r2SCAN run on BiPO₄ (bismuth orthophosphate) [Cmcm, #63], at 4 GPa finished: minimum optical phonon frequency ω_min at the Γ point (imaginary modes negative) = -33.24 cm-1, direction-averaged optical dielectric constant = 4.006, direction-averaged n(0) = 2.001
r2SCAN+rVV10 run on As₂STeSe [P2/m, #10] finished: minimum optical phonon frequency ω_min at the Γ point (imaginary modes negative) = -61.78 cm-1
r2SCAN+D3(BJ) run on ZrS₂ (zirconium disulphide) [P6₃mc, #186], ε_[112̄0] = +3%, uniaxial finished: minimum optical phonon frequency ω_min at the Γ point (imaginary modes negative) = 22.73 cm-1
PBEsol run on SnAlRe [P4/nmm, #129] finished: minimum optical phonon frequency ω_min at the Γ point (imaginary modes negative) = 103.0 cm-1
LDA run on PdCa₃Ba [Pm3̄m, #221] finished: minimum optical phonon frequency ω_min at the Γ point (imaginary modes negative) = 40.23 cm-1
r2SCAN run on SrBaNBr [R3m, #160] finished: minimum optical phonon frequency ω_min at the Γ point (imaginary modes negative) = 76.56 cm-1, Tr(κL)/3 at room temperature = 2.892 W/m·K, lattice thermal conductivity perpendicular to the c axis at room temperature = 3.307 W/m·K, c-axis phonon thermal conductivity κph at room temperature = 2.062 W/m·K, lattice thermal conductivity (κxx + κyy + κzz)/3 at room temperature with one isotope per element = 2.914 W/m·K
PET-MAD-S 1.6 (machine-learned potential) run on Zn₂Hg₃STe₄ [Cm, #8] finished: minimum optical phonon frequency ω_min at the Γ point (imaginary modes negative) = 18.99 cm-1
r2SCAN run on HfLiCsBr₄Cl₂ [C2, #5] finished: minimum optical phonon frequency ω_min at the Γ point (imaginary modes negative) = 23.89 cm-1, direction-averaged optical dielectric constant = 2.756, direction-averaged n(0) = 1.660
PBEsol run on BeCdPb2P4 [I-4] finished: minimum optical phonon frequency ω_min at the Γ point (imaginary modes negative) = 57.12 cm-1
SevenNet-0 (machine-learned potential) run on H₄NF-III, applied [110]–[001] shear of +4.5% finished: minimum optical phonon frequency ω_min at the Γ point (imaginary modes negative) = 186.5 cm-1
PET-OMat-S+D3(BJ) (machine-learned potential) run on InGa2AlP4 [I-4] finished: minimum optical phonon frequency ω_min at the Γ point (imaginary modes negative) = 85.17 cm-1
r2SCAN run on K2ScF5 [P4/mmm] finished: minimum optical phonon frequency ω_min at the Γ point (imaginary modes negative) = -48.57 cm-1, direction-averaged optical dielectric constant = 1.896, direction-averaged n(0) = 1.377, double refraction (ne − no) = 0.014
r2SCAN run on Na₂K₃RbP₂ [P3m1, #156] finished: minimum optical phonon frequency ω_min at the Γ point (imaginary modes negative) = 59.99 cm-1
PBEsol run on Nb₂ScYGe₂ [P4mm, #99] finished: minimum optical phonon frequency ω_min at the Γ point (imaginary modes negative) = 114.7 cm-1
PBEsol run on In₂NP [P3m1, #156], under biaxial strain of -1.5% in the (0001) plane finished: minimum optical phonon frequency ω_min at the Γ point (imaginary modes negative) = 37.80 cm-1
HSE06 run on AlYZn4 [P6/mmm] finished: minimum optical phonon frequency ω_min at the Γ point (imaginary modes negative) = 58.61 cm-1
r2SCAN run on CdI2-type palladium ditelluride, ε_[0001] = -0.75%, uniaxial finished: minimum optical phonon frequency ω_min at the Γ point (imaginary modes negative) = 75.55 cm-1
PBEsol run on HgAu₂SiS₃Te [Cm, #8], under biaxial strain of +2.25% in the (001) plane finished: minimum optical phonon frequency ω_min at the Γ point (imaginary modes negative) = 17.55 cm-1
r2SCAN run on ordered Cs₁.₅Rb₀.₅S [P4̄m2, #115] finished: minimum optical phonon frequency ω_min at the Γ point (imaginary modes negative) = 38.21 cm-1, direction-averaged optical dielectric constant = 3.206, direction-averaged n(0) = 1.790, double refraction (ne − no) = 0.000
PBEsol run on YBaSe₂F [P4/mmm, #123] finished: minimum optical phonon frequency ω_min at the Γ point (imaginary modes negative) = 41.90 cm-1, direction-averaged optical dielectric constant = 5.856, direction-averaged n(0) = 2.420
rVV10 run on Sn₇GeAs₈Se₈ [P2, #3], at 2 GPa finished: minimum optical phonon frequency ω_min at the Γ point (imaginary modes negative) = 23.16 cm-1
PBEsol run on AgCuFr₂O₄ [Amm2, #38] finished: minimum optical phonon frequency ω_min at the Γ point (imaginary modes negative) = 42.70 cm-1
HSE06 run on BaNb₂O₆ (barium metaniobate) [C2/m, #12], ε_[001] = -2.4%, uniaxial finished: minimum optical phonon frequency ω_min at the Γ point (imaginary modes negative) = 81.60 cm-1
PBEsol run on GdTeSe₂O [P4/nmm, #129], applied [100]–[001] shear of +3.6% finished: minimum optical phonon frequency ω_min at the Γ point (imaginary modes negative) = 35.06 cm-1
r2SCAN run on TlSrRbCl₆ [P312, #149], lattice parameters set to CsSrTlCl₆ values finished: minimum optical phonon frequency ω_min at the Γ point (imaginary modes negative) = 29.44 cm-1, direction-averaged optical dielectric constant = 2.465, direction-averaged n(0) = 1.570, double refraction (ne − no) = -0.091
PBEsol run on AgNi₇ [Fm3̄m, #225], lattice parameters set to Pd₇Ag values finished: minimum optical phonon frequency ω_min at the Γ point (imaginary modes negative) = 31.92 cm-1
PET-OMat-S (machine-learned potential) run on Al₄Rh₂Ir [Cmmm, #65] finished: minimum optical phonon frequency ω_min at the Γ point (imaginary modes negative) = 110.3 cm-1
HSE03 run on InScO₂ [P6₃/mmc, #194] finished: minimum optical phonon frequency ω_min at the Γ point (imaginary modes negative) = -89.80 cm-1
r2SCAN run on cubic Pt₃Zr finished: minimum optical phonon frequency ω_min at the Γ point (imaginary modes negative) = 112.1 cm-1
PET-MAD-S 1.6 (machine-learned potential) run on ordered Cd₀.₂Hg₀.₈Te [R3m, #160] finished: minimum optical phonon frequency ω_min at the Γ point (imaginary modes negative) = 10.70 cm-1, Tr(κL)/3 at room temperature = 1.125 W/m·K, lattice thermal conductivity perpendicular to the c axis at room temperature = 1.132 W/m·K, lattice thermal conductivity (κxx + κyy + κzz)/3 at room temperature with one isotope per element = 1.129 W/m·K
MACE-MPA-0 (machine-learned potential) run on BiNaKRb [F4̄3m, #216] finished: minimum optical phonon frequency ω_min at the Γ point (imaginary modes negative) = 49.94 cm-1
r2SCAN run on K4GaBr5 [I4] finished: minimum optical phonon frequency ω_min at the Γ point (imaginary modes negative) = 38.80 cm-1, direction-averaged optical dielectric constant = 2.865, direction-averaged n(0) = 1.693, double refraction (ne − no) = 0.013